First-principles data

compound & symmetry & system & theory & remark & result \\
\hline
(10$\bar{2}$)-oriented K$_2$Co(CO$_3$)$_2$·4H$_2$O surface & P2$_1$/c & H termination above K, from the bulk band edges & r2SCAN+U+rVV10 & - & ionization potential 4.85 eV \\
Mg$_2$Ge$_{0.486}$Si$_{0.514}$ & Fm$\bar{3}$m & random solid solution & HSE06 & - & calculated band gap 0.53 eV \\
2H-tungsten diselenide & - & point defect Ru$_\text{i}$ & DD-RSH-CAM & - & emission width at 300 K (hole capture at charge 0) 0.20 eV \\
Mo3 S4 & R$\bar{3}$ & dilute Sn dopant & r²SCAN & it replaces S; with a chemical potential of -1.47 eV for the replaced atom & heat of solution from its element 0.77 eV \\